First-principles data

crystal	symmetry	functional	remark	energy relative to the composition-weighted average of AlN and InN in their F$\bar{4}$3m forms [meV/atom]
ordered Al$_{0.25}$In$_{0.75}$N	P$\bar{4}$3m, No. 215	HSEsol	doubtful: it includes the strain energy of another functional's geometry	34.95
ordered Al$_{0.5}$In$_{0.5}$N	P$\bar{4}$m2, No. 115	HSEsol	doubtful: it includes the strain energy of another functional's geometry	57.08